glassy IGZO (In:Ga:Zn = 72:23:5) was studied in r2SCAN+rVV10 (remark: a learned potential made the glass), where its density equals 6.457 g/cm³, its Young's modulus equals 109.629 GPa, its mean coordination of the cations equals 5.300, its mean bond length equals 2.100 Å and its formation energy equals -1.814 eV/atom.
amorphous Al73Si16Zr11 oxide was studied in r2SCAN+rVV10 (remark: a learned potential made the glass), where its density equals 3.27 g/cm³.
a-Ge0.18Nb0.11La0.07Te0.64Ox was studied in r2SCAN+rVV10 (remark: a learned potential made the glass), where its density equals 5.261 g/cm³, its Young's modulus equals 52.161 GPa, its mean coordination of the cations equals 4.633, its mean bond length equals 2.006 Å and its formation energy equals -1.610 eV/atom.
Within r2SCAN meta-GGA, non-crystalline Fe-Co-Ta (34 at.% Co and 12 at.% Ta, balance Fe) (remark: a learned potential made the glass) is found to have a density of 9.68 g/cm³.
Within r2SCAN meta-GGA, non-crystalline Co-Zr-Fe-B (20 at.% Zr, 19 at.% Fe and 7 at.% B, balance Co) (remark: a learned potential made the glass) is found to have a density of 7.85 g/cm³.
amorphous Sb53Te22S18Se7 was studied in r2SCAN+rVV10 (remark: a learned potential made the glass), where its density equals 5.466 g/cm³, its Young's modulus equals 23.215 GPa, its mean coordination equals 2.643, its mean bond length equals 2.761 Å and its formation energy equals -0.050 eV/atom.
amorphous Si69P17Ca14 oxide was studied in r2SCAN+rVV10 (remark: a learned potential made the glass), where its density equals 2.45 g/cm³.
glassy silicon strontium aluminum oxide (Si₀.₆₇Sr₀.₂Al₀.₁₃O₁.₇₃₅) was studied in r2SCAN+rVV10 (remark: a learned potential made the glass), where its density equals 2.877 g/cm³, its Young's modulus equals 70.999 GPa, its mean coordination of the cations equals 4.573, its mean bond length equals 1.944 Å and its formation energy equals -3.098 eV/atom.
Within r2SCAN+rVV10, glassy Se-Ge-Si-Te (22 at.% Ge, 14 at.% Si and 12 at.% Te, balance Se) (remark: a learned potential made the glass) is found to have a density of 4.100 g/cm³, a Young's modulus of 16.266 GPa, a mean coordination of 2.703, a mean bond length of 2.402 Å and a formation energy of -0.227 eV/atom.
Within r2SCAN meta-GGA, non-crystalline Mo-B (38 at.% B, balance Mo) (remark: a learned potential made the glass) is found to have a density of 8.67 g/cm³.
Within r2SCAN+rVV10, amorphous Si87Ba13 oxynitride with 55% N (remark: a learned potential made the glass) is found to have a density of 3.26 g/cm³.
Within r2SCAN+rVV10, glassy aluminum titanium zirconium bismuth oxide (Al₀.₅₂Ti₀.₂₆Zr₀.₁₃Bi₀.₀₉O₁.₆₉₅) (remark: a learned potential made the glass) is found to have a density of 4.43 g/cm³.
Within r2SCAN+rVV10, glassy HfSiAlON (21.5 at.% Hf, 13.3 at.% Si, 4.3 at.% Al, 30.4 at.% O and 30.4 at.% N) (remark: a learned potential made the glass) is found to have a density of 7.15 g/cm³.
Within r2SCAN+rVV10, amorphous Ta64Ti26Zr10 oxide (remark: a learned potential made the glass) is found to have a density of 6.783 g/cm³, a Young's modulus of 113.194 GPa, a mean coordination of the cations of 5.793, a mean bond length of 1.975 Å and a formation energy of -3.151 eV/atom.
glassy HfSiON (28.5 at.% Hf, 9.5 at.% Si, 34.1 at.% O and 27.9 at.% N) was studied in r2SCAN+rVV10 (remark: a learned potential made the glass), where its density equals 8.379 g/cm³, its Young's modulus equals 155.345 GPa, its mean coordination of the cations equals 5.474, its mean bond length equals 2.058 Å and its formation energy equals -2.598 eV/atom.
Within r2SCAN+rVV10, glassy boron lithium yttrium oxide (B₀.₅₉Li₀.₂₅Y₀.₁₆O₁.₂₅) (remark: a learned potential made the glass) is found to have a density of 2.922 g/cm³, a Young's modulus of 71.761 GPa, a mean coordination of the cations of 4.053, a mean bond length of 1.811 Å and a formation energy of -2.792 eV/atom.